DFT results

Ta2NiS6 (C2/m, #12) was studied in r²SCAN+rVV10, where its interband ε2 (3 eV) equals 9.4 and its interband ε2 (5 eV) equals 9.4. Within r²SCAN, CrRh4 (I4/m, #87) is found to have an interband ε2 (3 eV) of 22 and an interband ε2 (5 eV) of 5.0.